Computed values

Mg3ZnTeSe3 [P3m1] by r2SCAN+rVV10 → shear modulus G 18 GPa, Young's modulus E 49 GPa
BeHO5SiY [No. 14] by r2SCAN → shear modulus G 76 GPa, Young's modulus E 189 GPa
Cu2GeHgS2Te2 [No. 42] by r2SCAN → shear modulus G 22 GPa, Young's modulus E 58 GPa
Hf2O10Pb3 [No. 60] by r2SCAN → shear modulus G 62 GPa, Young's modulus E 163 GPa
Co3Pt [Amm2] by r2SCAN → shear modulus G 78 GPa, Young's modulus E 211 GPa
Br2Cd2Sb [No. 14] by r2SCAN → shear modulus G 9 GPa, Young's modulus E 24 GPa
C5Sc8 [No. 12] by r2SCAN → shear modulus G 48 GPa, Young's modulus E 125 GPa
BaS6Sc2Zr [No. 12] by r2SCAN+rVV10 → shear modulus G 28 GPa, Young's modulus E 69 GPa